First-principles data

compound & symmetry & system & method & remark & result \\
\hline
Ag6Cu intermetallic & I4/mmm & - & LDA & - & average DOS within approximately ±0.4 eV of the Fermi level 0.274 states/eV per atom \\
HfTaFe4 intermetallic & F-43m & point defect Nb_Ta, doped with 12.5% niobium & r2SCAN+rVV10 & - & average DOS within approximately ±0.4 eV of the Fermi level 0.704 states/eV per atom; spin polarization near EF 1.90 %; total spin magnetic moment of the cell 59.1 μ_B; highest spin magnetic moment among all atomic sites 2.381 μ_B \\
FeCo2Ga intermetallic & Fm-3m & point defect Si_Co, substituted fraction x = 1/16 & r2SCAN+rVV10 & - & average DOS within approximately ±0.4 eV of the Fermi level 0.387 states/eV per atom; spin polarization near EF -10.20 %; total spin magnetic moment of the cell 41.32 μ_B; highest spin magnetic moment among all atomic sites 3.001 μ_B \\
titanium platinum silicide (TiPtSi) & P63mc & point defect v_Si^{0}, supercell size: 36 atoms & r2SCAN & - & average DOS within approximately ±0.4 eV of the Fermi level 0.426 states/eV per atom \\
SrCu2Al3 & Cmcm & neutral Sr vacancy, 24-atom cell & r2SCAN & - & average DOS within approximately ±0.4 eV of the Fermi level 0.299 states/eV per atom \\
nickel copper sulfide (Ni2CuS6) & C2/m & - & rVV10 & - & average DOS within approximately ±0.4 eV of the Fermi level 0.583 states/eV per atom \\
manganese gallium germanide (MnGaGe) & P4/nmm & point defect Sb_Ge, substituted fraction x = 1/8 & HSE06 & - & average DOS within approximately ±0.4 eV of the Fermi level 0.287 states/eV per atom; spin polarization near EF -4.03 %; highest spin magnetic moment among all atomic sites 4.088 μ_B \\
B2 TiRu & Pm-3m & Hf substituting for Ru, 1 in 16 & r2SCAN & - & average DOS within approximately ±0.4 eV of the Fermi level 0.442 states/eV per atom \\
ScPdIn2 & C2/m & Sn substituting for In (12-fold site), 1 in 16 & HISS & - & average DOS within approximately ±0.4 eV of the Fermi level 0.429 states/eV per atom \\
Pt2PdNi4 & R3m & - & r2SCAN & - & average DOS within approximately ±0.4 eV of the Fermi level 0.834 states/eV per atom; spin polarization near EF -58.42 %; highest spin magnetic moment among all atomic sites 1.085 μ_B \\
titanium niobium arsenide (TiNb2As) & I-4 & - & PBEsol & - & average DOS within approximately ±0.4 eV of the Fermi level 0.813 states/eV per atom; polycrystalline shear modulus in the Voigt-Reuss-Hill approximation 63.98 GPa; Hill-averaged Young's modulus 171.6 GPa; elastic stiffness constant C11 233.4 GPa; elastic stiffness constant C12 172.6 GPa; elastic stiffness constant C13 122.9 GPa \\
tantalum molybdenum aluminum nitride (Ta2MoAlN2) & P4/nmm & point defect Mo_Ta^{0} (site 1 of 2), supercell size: 48 atoms & PBEsol & - & average DOS within approximately ±0.4 eV of the Fermi level 0.333 states/eV per atom \\
ζ-Cu10Sn3 & P63/m & point defect Ag_Cu (site 2 of 4), substituted fraction x = 1/20 & PBEsol & - & average DOS within approximately ±0.4 eV of the Fermi level 0.230 states/eV per atom \\
zirconium titanium copper silicide (ZrTiCu2Si4) & P4mm & point defect v_Ti^{0}, supercell size: 32 atoms & r2SCAN & - & average DOS within approximately ±0.4 eV of the Fermi level 0.393 states/eV per atom \\
Mo3Si4 & I4/mmm & neutral Si-on-Mo antisite (14-fold site), 35-atom cell & r2SCAN & - & average DOS within approximately ±0.4 eV of the Fermi level 0.249 states/eV per atom \\
RhAuCu14 intermetallic & Amm2 & point defect Au_Cu^{0} (site 1 of 7), supercell size: 48 atoms & HSE06 & - & average DOS within approximately ±0.4 eV of the Fermi level 0.262 states/eV per atom \\
Cu2Sb-type MnAlGe & - & point defect Sb_Ge, substituted fraction x = 1/8 & HSE06 & - & average DOS within approximately ±0.4 eV of the Fermi level 0.307 states/eV per atom; spin polarization near EF -17.45 %; total spin magnetic moment of the cell 29.56 μ_B; highest spin magnetic moment among all atomic sites 3.943 μ_B \\
cobalt palladium silicide (CoPdSi4) & R-3m & point defect v_Co^{0}, supercell size: 24 atoms & rSCAN & - & average DOS within approximately ±0.4 eV of the Fermi level 0.230 states/eV per atom \\
CoPdP & P4/nmm & Ni substituting for Co, 1 in 8 & AM05 & - & average DOS within approximately ±0.4 eV of the Fermi level 0.352 states/eV per atom \\
Nb3Ir intermetallic & Pm-3n & point defect Si_Ir, doped with 12.5% silicon & r2SCAN & - & average DOS within approximately ±0.4 eV of the Fermi level 0.679 states/eV per atom \\
Co3Ga intermetallic & Fm-3m & point defect Ni_Co (next to 8 Co), substituted fraction x = 1/24 & r2SCAN & - & average DOS within approximately ±0.4 eV of the Fermi level 0.854 states/eV per atom; spin polarization near EF -63.40 %; total spin magnetic moment of the cell 38.09 μ_B; highest spin magnetic moment among all atomic sites 2.106 μ_B \\
ZrRuAl & Cmcm & - & r2SCAN & - & average DOS within approximately ±0.4 eV of the Fermi level 0.536 states/eV per atom \\
Mg2HfPd9 intermetallic & P4/mmm & point defect Zn_Mg, substituted fraction x = 1/4 & optB86b-vdW & - & average DOS within approximately ±0.4 eV of the Fermi level 0.791 states/eV per atom \\
LaNi4Si & Cmmm & Hf substituting for La, 1 in 6 & LDA & - & average DOS within approximately ±0.4 eV of the Fermi level 0.628 states/eV per atom \\
A15 Ta3Au & - & point defect Hf_Ta, substituted fraction x = 1/24 & SCAN+rVV10 & doubtful: the average over energy may be far from the value at the Fermi level itself, and can even change the other way & average DOS within approximately ±0.4 eV of the Fermi level 1.037 states/eV per atom \\
ruthenium tungsten oxide (RuWO5) & Pmma & - & MGGAC & - & average DOS within approximately ±0.4 eV of the Fermi level 0.192 states/eV per atom \\
Ta3Fe8Sn intermetallic & R3m & - & PBEsol & - & average DOS within approximately ±0.4 eV of the Fermi level 1.024 states/eV per atom; spin polarization near EF -20.67 %; highest spin magnetic moment among all atomic sites 1.658 μ_B \\
ZrTa4C5 & I4/mmm & W substituting for Ta (site 2 of 2), 1 in 20 & r2SCAN+SOC & - & average DOS within approximately ±0.4 eV of the Fermi level 0.287 states/eV per atom \\
La4Pt3Ag intermetallic & Pmm2 & point defect Au_Ag, substituted fraction x = 1/4 & PBEsol & - & average DOS within approximately ±0.4 eV of the Fermi level 0.773 states/eV per atom \\
barium gold germanide (BaAuGe) & P63/mmc & - & r2SCAN+SOC & - & average DOS within approximately ±0.4 eV of the Fermi level 0.671 states/eV per atom \\
ZrFeNi4 intermetallic & F-43m & - & PBEsol & - & average DOS within approximately ±0.4 eV of the Fermi level 1.144 states/eV per atom; spin polarization near EF -58.41 %; highest spin magnetic moment among all atomic sites 2.765 μ_B \\
Nb2MoGa2 intermetallic & P4/mbm & - & r2SCAN+D3(BJ)-ATM & - & average DOS within approximately ±0.4 eV of the Fermi level 0.399 states/eV per atom \\